{"compound": "Rh2Ni3", "system": "(001) thin film, slab thickness ca. 13 Å, Miller indices {110} in the underlying cubic lattice, Co substitution at the outermost Ni positions", "method": "HSE06", "electronic density of states near the Fermi level (within about 0.2 eV) [states/eV per atom]": 0.377, "near-E_F spin polarization [%]": -32.99, "largest single-site spin moment (m_max) [μB]": 2.297}